Calculated properties

Calculations on the band of the symmetric C-H stretch of CH3 bonded to O (the higher in wavenumber of 2 such; one mode per cell) at the reacting site after the step O-H* + O-Hf(OMe)3* → (O)2Hf(OMe)2* + MeOH (earlier: Hf(OMe)4 monomer binds at O-H and loses OMe as MeOH) on amorphous SiO2 surface model (OH coverage = 4.1 nm⁻²) (A_cell = 1.5 nm²) with rev-vdW-DF2 (remark: such values missed their lab check in r2SCAN+rVV10; one small patch, and a learned potential made the glass; the product may have lower forms) yield a harmonic wavenumber of 2917 cm-1.